First-principles data

[GGA-PBEsol] tetragonal Nb2Pt3 (I4/mmm, #139): volumetric mass density = 16.34 g/cm^3, ⟨dNN⟩ = 2.777 Å, a = 2.787 Å, unit-cell parameter c = 20.18 Å, average Nb-site bond length (12 nearest neighbors) = 2.799 Å
[HISS] orthorhombic Mg4NiRh (Cmmm, #65): mean density of states in a window of roughly ±0.2 eV centred on EF = 0.234 states/eV per atom, isotropic shear modulus μ (Hill approximation) = 46.26 GPa, E_Hill = 111.3 GPa, Poisson's ratio (Hill) = 0.203, isotropic aggregate VP = 5.400 km s⁻¹, isotropic aggregate VS = 3.296 km s⁻¹
[HSE] orthorhombic MgCd4SeTe4 (Imm2, #44): calculated E_gap = 1.67 eV
[GGA-PBEsol] LaCuAuGe2 (F222): mean density of states in a window of roughly ±0.4 eV centred on EF = 0.269 states/eV per atom